[PBE+D3] BP2N in Pmm2 (remark: doubtful: it includes the strain energy of another functional's geometry): heat of formation = 0.26 eV atom⁻¹
[DFT (PBE)] Ni2W2CS in #31: heat of formation = 0.21 eV atom⁻¹
[DFT (PBE)] CsSe2O6 in #227: heat of formation = -0.65 eV atom⁻¹
[DFT-LDA] bismuth scandium oxide BiScO3 in #161 (remark: doubtful: it includes the strain energy of another functional's geometry): heat of formation = -2.72 eV atom⁻¹
[r2SCAN meta-GGA] calcium lanthanum bismuth oxide CaLaBi2O6 in #225 (remark: doubtful: it includes the strain energy of another functional's geometry): heat of formation = -1.80 eV atom⁻¹
[DFT (PBEsol)] spinel Co3S4 (remark: doubtful: it includes the strain energy of another functional's geometry): heat of formation = -0.59 eV atom⁻¹ [measured: formation enthalpy = -358.99 kJ/mol (298 K)]
[PET-MAD-S 1.6 (machine-learned potential)] gallium indium nitride GaIn2N3 in #63: heat of formation = -0.12 eV atom⁻¹
[DFT (PBEsol)] intermetallic Be12Ti in #139 (remark: doubtful: it includes the strain energy of another functional's geometry): heat of formation = -0.14 eV atom⁻¹
[DFT (PBE)] GaYN2 in P4/mmm: heat of formation = -0.63 eV atom⁻¹
[DFT (PBE)] Sm6V2Ga in Immm: heat of formation = 0.09 eV atom⁻¹
[revPBE] barium scandium tantalum oxide Ba2ScTaO6 in #123 (remark: doubtful: it includes the strain energy of another functional's geometry): heat of formation = -2.98 eV atom⁻¹
[DFT (PBE)] ZnSiO3 in C2/m (remark: doubtful: it includes the strain energy of another functional's geometry): heat of formation = -1.97 eV atom⁻¹ [measured: ZnSiO3 (orthorhombic, Pbca): formation enthalpy = -1232 kJ/mol]
[PET-MAD-S 1.6 (machine-learned potential)] NaAsTe2 in #127: heat of formation = -0.19 eV atom⁻¹
[DFT-LDA] copper iron selenide CuFeSe2 in #166, R-3m starting geometry (remark: doubtful: it includes the strain energy of another functional's geometry): heat of formation = -0.07 eV atom⁻¹
[DFT (PBEsol)] In4P2AsSb in #115: heat of formation = -0.14 eV atom⁻¹
[SevenNet-l3i5+D3(BJ) (machine-learned potential)] alpha-NaOH in Cmcm, started as Cmcm: heat of formation = -1.39 eV atom⁻¹ [measured: formation enthalpy = -425 kJ/mol, or -1.47 eV/atom (rhombic, 298 K)]